## SbSBr (Pnma), As substituting for S, 1 in 8
PBE+D3(BJ) results
remark: doubtful: the moment doesn't fit the electron count, so bands are partly filled on this k-mesh
total spin magnetic moment of the cell: 0.877 μ_B
highest spin moment of any atom: 0.142 μ_B